Within r2SCAN, CuO7Pr4 [C2/m] is found to have a formation enthalpy of -3.10 eV atom⁻¹.

Within r2SCAN, Bi2CmO4At [P4/mmm] is found to have a formation enthalpy of -1.94 eV atom⁻¹.

Within r2SCAN, MgRh2Y [P4/mmm] is found to have a formation enthalpy of -0.68 eV atom⁻¹.

GdGe2Pt2 [P4/nmm] was studied in r2SCAN, where its formation enthalpy equals -0.93 eV atom⁻¹.

Al15Ir7Ti8 [Imm2] was studied in r2SCAN, where its formation enthalpy equals -0.90 eV atom⁻¹.

Within r²SCAN+U, In2VF6 [P21/c] is found to have a formation enthalpy of -2.58 eV atom⁻¹.

Fe2Mn3O24P6Sb [P1] was studied in r²SCAN+U, where its formation enthalpy equals -2.21 eV atom⁻¹.

Within r2SCAN, Ag6InAl [P4/mmm] is found to have a formation enthalpy of -0.03 eV atom⁻¹.